[r2SCAN] InMn4Ti5 (space group P4/mmm, No. 123): unscreened plasma energy of free electrons = 3.30 eV, least unscreened plasma energy over polarisations = 2.16 eV, lowest plasmon = 15.05 eV, sunlight absorbed by an opaque piece = 44 %, daylight through a 10 nm film = 18 %, width of hyperbolic range = 0.00 eV
[r2SCAN] Mg2SnS4 (space group P4122): calculated least direct gap = 1.96 eV, calculated band gap with spin-orbit coupling = 1.91 eV; vs observed: Mg2SnS4 (orthorhombic, Pnma): band gap 2.05 eV (approximate)